DFT results

At the sX-LDA level, Hf2VSSe5 in P3m1 shows a theoretical band gap of 0.0 eV.
According to PBE0@PBE, ordered Cd0.5Zn0.5S in P3m1 ((0001) biaxial strain, ε = +2%) has a theoretical smallest direct gap of 3.163 eV.
According to GGA-PBEsol, ordered Pd2Al1.5Ga1.5 in Pm (Pm-ordered, unlike-pair fraction 61%) has a formation energy of -0.7 eV per atom.
When YSb (cubic, Fm-3m) is measured, the density is 5.97 g/cm³. At the GGA-PBEsol level, YSb (yttrium monoantimonide) in P4/mmm shows a density of 6.655 g/cm³, a lattice constant a of 3.730 Å, a lattice constant c of 3.778 Å and a mean distance from the Y site to its 12 nearest neighbours of 3.406 Å.
According to r²SCAN0, ScGe2SbTe5 in P3m1 (under 3 GPa pressure) (remark: doubtful) has a theoretical band gap of 1.0 eV.
According to GGA-PBEsol, Bi3Sb2Se in Immm (remark: without LO-TO splitting) has a highest zone-center phonon of 121 cm⁻¹.
According to GGA-PBEsol, Cd3ZnSSe3 in P3m1 (+0.75% uniaxial strain along [1-100]) has an energy relative to the unstrained cell of 0.158 meV/atom and a uniaxial stress, positive in tension of 0.330 GPa.
According to r²SCAN, Ag2HgSbTe4 in I-42m has a density of 6.264 g/cm³, a mean distance to the nearest neighbour of 2.801 Å, a lattice constant a of 6.569 Å, a lattice constant c of 12.88 Å and a mean distance from the Hg site to its 4 nearest neighbours of 2.864 Å.